Calculated properties

CrFe4Al6 (space group Immm) by mBEEF (remark: doubtful: it includes the strain energy of another functional's geometry) → excess enthalpy over a mechanical mixture of Immm Fe<sub>5</sub>Al<sub>6</sub> and Immm Cr<sub>5</sub>Al<sub>6</sub> 3.832 meV per atom